compound  system  theory  remark  result
thermal atomic layer deposition of MoSi2 from MoO2Cl2 followed by SiH3CH3 on the Si-terminated (112) surface of tetragonal MoSi2  doses: 10 Pa for 2 s then 100 Pa for 10 s, with 5 s purges  a mean-field microkinetic model on RPBE//rev-vdW-DF2 (worse than guessing on published processes)  this model missed its lab check; some by-products' volatility is assumed; saturation is unsure, as dense layers rebuild the surface; no growth of MoSi2, with solid SiO2 favoured; that may be false, as this functional puts deposition too far uphill; not yet steady  net Mo growth per cycle (400 °C) 0.030 atoms/nm²; net Si growth per cycle (400 °C) 0.061 atoms/nm²
thermal ALD of Mo3Si on Si-terminated Mo3Si(110) from Mo(CO)6, then SiH2I2  doses: 10 Pa for 2 s then 100 Pa for 10 s, with 5 s purges  a mean-field microkinetic model on RPBE//rev-vdW-DF2 (worse than guessing on published processes)  this model missed its lab check; growth from the precursor alone may be false; the model has no sink for the precursor's carbon, so any that stays limits growth; no growth of Mo3Si; that may be false, as this functional puts deposition too far uphill  net Mo growth per cycle (400 °C) 0.00 atoms/nm²; net Si growth per cycle (400 °C) 0.00 atoms/nm²
thermal ALD of Mo on Mo(110) from Mo(PhMe)2, then O2, then CH3OH  doses: 10 Pa for 2 s then 100 Pa for 10 s then 100 Pa for 10 s, with 5 s purges  a mean-field microkinetic model on rev-vdW-DF2 (worse than guessing on published processes)  this model missed its lab check; the model has no sink for the precursor's carbon, so any that stays limits growth; saturation is unsure, as dense layers rebuild the surface; self-limited growth  net Mo growth per cycle (200 °C) 0.17 atoms/nm²